Calculated properties

[r²SCAN] monoclinic Sc5In2N7 in C2/m, C2/m order with 33% unlike pairs: total energy with respect to the C2/m configuration with 38% unlike-atom pairs = 0.092 meV/atom
[HSE] ScGaN2 in P3m1: computed band gap = 3.62 eV
[LAK] AgInClBr in Amm2, -0.5% uniaxial strain along [100]: computed direct gap Eg,dir = 2.362 eV
[GGA-PBEsol] monoclinic ordered Mg1.5Zn1.5Al2N4 in C2, +1.5% uniaxial strain along [010]: cell volume per atom = 11.2 A^3/atom
[revTPSS] triclinic HFeO2 in P-1, at 4 GPa: magnetization M = 0.00 μB per atom
[WC] rhombohedral MgPbN2 in R-3m: bulk modulus = 133 GPa
[optB88-vdW] 2H-SiC in P63mc: Debye temperature (elastic) = 1152 K; vs expt.: SiC (3C, F-43m): Debye temperature = 1200 K (300 K)
[PET-OMAD-S (machine-learned potential)] monoclinic Ta3NbCN3 in Cm, at 6 GPa: cell volume per atom = 12.8 A^3/atom
[LDA] GeSi5N8 in Pm, -2.25% biaxial strain in the (100) plane: ⟨σ∥⟩ (tension positive) = -11.17 GPa
[PBE+U] orthorhombic GdGaOSe2 in Pca21: cell volume per atom = 21.0 A^3/atom
[GGA-PBE] trigonal MnGeN2 in P3m1, +2% biaxial strain in the (0001) plane, other dimensions held (remark: not the ground state; doubtful): magnetization M = 0.79 μB per atom
[PET-MAD-S 1.6 (machine-learned potential)] Ba2ZrTiO6 in Pmm2, +3% biaxial strain in the (001) plane, other dimensions held: strain energy = 27.16 meV/atom, ⟨σ∥⟩ (tension positive) = 9.615 GPa
[rev-vdW-DF2] orthorhombic PbSe in Cmcm: lattice parameter a = 4.282 Å, cell length b = 11.99 Å, c = 4.472 Å, calculated density = 8.280 g cm⁻³, mean nearest-neighbour (NN) spacing = 2.846 Å, smallest first-neighbour distance of selenium = 2.846 Å; vs expt.: PbSe (cubic, Fm-3m): density = 8.15 g/cm³
[LDA] Ge2STe in Cm, -0.75% biaxial strain in the (100) plane: cell volume per atom = 22.1 A^3/atom
[PET-OMat-S (machine-learned potential)] Y3Al4N7 in C2/m: bulk modulus = 151 GPa
[GGA-PBEsol] orthorhombic ordered Hf0.75Zr0.25O2 in Pmmm: cell volume per atom = 10.6 A^3/atom
[GGA-PBEsol] monoclinic CoPtSi2 in P21: smallest first-neighbour distance of silicon = 2.316 Å, maximum first-shell Si–neighbour separation r_max = 3.083 Å
[PET-OMAD-S (machine-learned potential)] hexagonal ordered Ti2In0.5Al0.5N in P-6m2: elastic constant C44 = 97.78 GPa
[PBE+D3] orthorhombic Mg3PAs in Pmm2, +2% biaxial strain in the (001) plane: cell volume per atom = 23.6 A^3/atom
[GGA-PBE] Pb2ZrTiO6 in P4/mmm, at 6 GPa (remark: doubtful): electron effective mass = 0.77 m_e
[r²SCAN] tetragonal Bi2ScAlO6 in P4/mmm: cell volume per atom = 11.9 A^3/atom
[SevenNet-l3i5 (machine-learned potential)] tetragonal TaVTe8 in P422, +3.6% biaxial strain in the (110) plane, other dimensions held: strain energy = 8.722 meV/atom, ⟨σ∥⟩ (tension positive) = 1.041 GPa
[r²SCAN] cubic PbHfO3 in Pm-3m, on the lattice of PbTiO3: harmonic average of the effective mass of holes over crystal directions = 0.418 m_e
[GGA-PBE] monoclinic Ti2MoFe in P2/m: formation energy = -0.05 eV/atom
[r²SCAN] vacancy-ordered double perovskite Rb2PtI6, +1.5% biaxial strain in the (001) plane: strain energy = 0.786 meV/atom, ⟨σ∥⟩ (tension positive) = 0.200 GPa
[GGA-PBEsol] monoclinic ZrNbSi4 in P2/c: formation energy = -0.65 eV/atom
[r²SCAN] monoclinic In5N2As3 in C2: computed band gap = 0.00 eV
[GGA-PBE] rhombohedral Na2Ta2O3S3 in R3: cell volume per atom = 16.8 A^3/atom
[LDA] trigonal BiSb2Se3 in P3m1, on the lattice of BiSb2Te3: computed band gap = 0.00 eV
[GGA-PBE] monoclinic MoCrSi2 in P21, -2.4% biaxial strain in the (001) plane, other dimensions held: average DOS within approximately ±0.2 eV of the Fermi level = 0.732 states/eV per atom, spin polarization ratio near the Fermi energy = 15.54 %
[GGA-PBE] monoclinic Be2NiMgAl2 in Pm, at 12 GPa: cell volume per atom = 12.1 A^3/atom
[r²SCAN] hexagonal NbAl5 in P6322 (remark: doubtful): average DOS within approximately ±0.4 eV of the Fermi level = 0.464 states/eV per atom